Calculated properties

orthorhombic Sr3UN4 (space group Fmm2, no. 42) by Boltzmann equation in r2SCAN → r2SCAN BTE coherent share of κ_lat at room temperature 5.52 %, κ_ph anisotropy ratio (max/min, 300 K, r2SCAN-BTE) 1.60, lattice contribution to the thermal conductivity along the least conducting axis at room temperature, calculated by solving the BTE with the r²SCAN functional 4.07 W m-1 K-1, average phonon broadening relative to mode frequency at room temperature from the BTE with the r2SCAN functional 3.19 %, isotropic average of the lattice thermal conductivity at room temperature at the r2SCAN level 5.17 W m-1 K-1